Crystal & Space group & Case & Functional & Remark & P$_{min}$ (q = -1, E$_{F}$ at VBM), lowest principal value of the elastic dipole tensor P$_{ij}$ (P > 0 for expansion) [eV] & Elastic dipole P$_{mid}$ (intermediate eigenvalue, positive for outward expansion of the crystal), charge -1, E$_{F}$ = VBM [eV] & P$_{1}$ in the -1 charge state for E$_{F}$ = E$_{v}$ (elastic dipole principal values ordered P$_{1}$ ≥ P$_{2}$ ≥ P$_{3}$, positive for dilatation of the crystal) [eV] \\
\hline
HZO (HfZrO$_{4}$) & Pc, No. 7 & complex of an Al dopant on a Zr site and a Ti dopant on a Hf site, an ordered alloy, in its lowest form at each charge & DFT (r2SCAN) & not checked against measurements & -15.1 & -5.8 & 0.5 \\
α-Al2O3 & R-3c & Ca on Al's site next to Hf on Al's site, in its lowest form at each charge & DD-r2SCAN & the supercell may bias an open shell's anisotropy; not checked against measurements & 24.4 & 51.7 & 51.7 \\